FeSi-type RuSi, Arᵢ center / HSE (remark: this charge state isn't settled) / nearest-neighbour distance dNN of Ar (neighbour: Ru), charge -1 2.16 Å / nearest-neighbour distance dNN of Ar (neighbour: Ru), charge -2 2.17 Å
[Pt(H₂O)₄]²⁺ + C₁₀H₁₂N₂O₈⁴⁻ ⇌ [Pt(C₁₀H₁₂N₂O₈)]²⁻ + 4 H₂O (aq), ligand, in any protonation state: ethylenediaminetetraacetate / r2SCAN-D4/SMD//B3LYP-D4 with no outer waters (remark: the same calculation in ωB97M-V/SMD missed its lab check; the method's mean absolute error on like measurements is 10.1 log units) / log₁₀ K_bind (25 °C) 62.1
clean Ge(100)-p(2×2) with buckled dimers, C atom (bonded to H, C and 2 Co) of intact adsorbed dicobalt hexacarbonyl tert-butylacetylene, adsorbed at an areal density of 0.78/nm² / PBEsol ΔSCF on r2SCAN+rVV10 geometries (remark: its lab check passed, but had no case like this; partly dissociated, with a bond stretched by over 18%; less sure, as electrons probably drifted into a level that the hole pulls down) / EB(C 1s) (adsorbate-free surface E_vac = 0, calibrated to one experimental line) 288.83 eV
α-cristobalite SiO₂(101) slab with 4.9 single Si–OH groups per square nanometer of surface, reaction O-SiH3* + iPrOH → O-SiH2(OiPr)* + H2 (co-reactant's ligand exchange; following O-H* + SiH3(NiPr2) → O-SiH3* + HNiPr2; the grafted Si is bonded to one O of the surface), simulation box cross-sectional area: 1.63 nm2 / transition-state theory on r2SCAN+rVV10 (remark: this method missed its lab check on barriers; a higher saddle may lie on the way) / log10 of the reaction rate per free site (s⁻¹) from the gas phase at 1 Torr and 100 °C -5.0 / log10 of the reaction rate per free site (s⁻¹) from the gas phase at 1 Torr and 200 °C -4.1 / log10 of the reaction rate per free site (s⁻¹) from the gas phase at 1 Torr and 300 °C -3.5 / log10 of the reaction rate per free site (s⁻¹) from the gas phase at 1 Torr and 400 °C -3.1 / decadic logarithm of the unimolecular rate constant (s⁻¹) for reaction of the adsorbed complex at 100 °C -4.3 / decadic logarithm of the unimolecular rate constant (s⁻¹) for reaction of the adsorbed complex at 200 °C -1.0
α-Al₂O₃, Irᵢ center, ground-state configuration in each charge state / HSE (remark: the same atoms are lower as another defect; not checked against measurements) / relaxation volume in charge state +3 with the Fermi level at the valence band maximum 19.8 Å³ / defect relaxation volume in charge state +3 at EF = E_CBM 44.4 Å³ / strain derivative of the defect formation energy, dE_f/dε, for biaxial tension in the (001) plane, q = +3, EF at the VBM -24 meV/% / formation energy strain slope, uniaxial tension ∥ [100], q = +3, EF − E_VBM = 0 -8 meV/%
amorphous In-Zn oxide (In:Zn = 5:1), O atom (bonded to 3 In at 2.07 to 2.14 Å), defect-free, quenched sample 4 / r2SCAN with semicore states (remark: such values missed their lab check; a learned potential made the glass) / ¹⁷O quadrupole coupling constant (C_Q) 5.30 MHz
AlN, Sc_Al-Hᵢ associate, μ_tot(q = +1) = 0 μB, μ_tot(q = 0) = 1 μB, q = +1 in a metastable atomic configuration / r2SCAN + one-dimensional multiphonon theory with HSE06 coupling (remark: one charge is never the lowest (negative U); the carrier moves to other atoms on the way, and a lower barrier may exist; one vibration describes it poorly; other routes probably dominate; such values missed their lab check badly, and real capture can be far faster) / direct multiphonon electron capture cross-section at room temperature, charge state +1 1.8e-17 cm²
p(2×1)-O/Mo(110) (0.5 ML, threefold hollow), C atom (in C3H8N; bonded to 3 H and C) of reacted Zr(NEtMe)4 (split into C9H24N3Zr (on Mo and O) and C3H8N (on Mo)), adsorbed at an areal density of 0.55/nm² / r2SCAN+rVV10 (remark: other products may be lower) / d(C–H) 1.09 Å / C-C bond distance 1.52 Å / vertical offset Δz from the highest non-H atom of the pre-adsorption surface 2.6 Å
ZnTe, Co_Zn center, spin magnetic moments of 3 and 2 μB in charge states 0 and -1, respectively / DD-r2SCAN (remark: from an extrapolated curve; such barriers missed their lab check, and real ones can be far lower) / classical barrier to electron trapping by the defect in charge state 0, from configuration-coordinate curves 0.81 eV
zircon-type HfSiO₄, K_Si center / G0W0 from r2SCAN + r2SCAN relaxation energies (remark: a charge may not be stable; the host's gap may be too narrow; the carriers probably lie mostly on the host's atoms; not converged with the cell's size; not checked against measurements) / donor level (+1/0) above Ev 2.98 eV / acceptor level (0/-1) above Ev 2.52 eV
non-crystalline Al₂O₃ on the (-201) plane of beta-phase Ga₂O₃, Al atom (bonded to 4 O at 1.75 to 1.83 Å; 2.4 Å from the defect's centre; 2.3 Å into the amorphous Al2O3 from the interface) at an O vacancy with added 2 H (charge +2; 0.6 Å into the amorphous Al2O3 from the interface) in a stack / PBEsol ΔSCF on HSE06 geometries (remark: atoms' shifts narrowly missed their lab check; one small model of the interface; the glass has partly ordered; atoms move off their sites; the frozen core made Al's shifts 12% off in test molecules) / Al 2p binding energy shift with respect to the same atom without the defect 1.20 eV / initial-state term of ΔEB(Al 2p) relative to the same atom in the defect-free model 1.21 eV / Al 2p chemical shift due to final-state effects, relative to the same atom in the defect-free system -0.01 eV
tetragonal TiAlN₂ in No. 141, vacancy-mediated Sb diffusion, atomically ordered alloy, impurity substituting for nitrogen and paired with a vacant nitrogen site / PBEsol on r2SCAN geometries (remark: the same calculation in r2SCAN missed its lab check; diffusion in real samples may be far faster) / Ea for diffusion, equilibrium cv, vs. N₂ 6.38 eV
hydroxylated monoclinic HfO₂(-111) surface carrying 2.3 terminal and 2.3 bridging OH per nm², modified by F substitution of OH at 3.1 per nm², recoil ejection of HfF2 from the surface, kick along the outward normal to the entire HfF₂ group with the ligands it shares with neighbours, 5 Hf–O and 1 F–Hf surface bonds, Hf 1.85 Å beneath the top atom, cell area 1.31 nm², 0 K / RPBE on r2SCAN geometries (remark: not checked against measurements) / E_removal (neutral HfF₂ to infinite separation, unrelaxed) 15.06 eV
In substituted at the W position in non-crystalline W₃₉Si₂₃N₃₈, site average / PBEsol on r2SCAN geometries (remark: not checked against measurements; a learned potential made the glass) / ΔE_sub, reference: bulk In, bulk W 1.27 eV
GaN, As_N-Mg_Ga associate, charge 0, spin 1/2, about C3v symmetry, nucleus: N with 3 Ga at 1.91 to 1.93 Å and 1 Mg at 2.00 Å, 3.24 Å from the atom with the most spin, mean of 3 alike / r2SCAN on HSE06 geometries (remark: in a test radical the isotropic part was over 25% off the all-electron value) / isotropic part of the nitrogen-14 hyperfine tensor 8.85 MHz / ¹⁴N anisotropic hyperfine constant b (A∥ = a + 2b) 3.73 MHz
β-Si3N4(0001) with 6.0 NH2 and 6.0 NH per nm², band of the skeletal bend at CH bonded to two C and Ru (mixed with the antisymmetric Ru-C stretch of CH bonded to two C and Ru; one mode per cell) at the reacting site after the step N-H* + Ru(EtCp)(dmpd) → N-Ru(EtCp)* + Hdmpd (dmpd = 2,4-dimethylpentadienyl), 1.5 nm² cell / GGA-PBEsol (remark: not checked against measurements; the product may have lower forms; rough, from few k-points) / total in-plane IR intensity per cell (both components added) 7.2 km/mol